DFT results

a single Pd adatom on Ag(100) / r2SCAN+rVV10 / distance to the nearest Ag atom (at its lowest site) 2.65 Å / height above the clean surface's outermost atom (at its lowest site) 1.61 Å / Bader charge (at its lowest site) -0.21 e / magnitude of its Hirshfeld spin moment (at its lowest site) 0.00 μB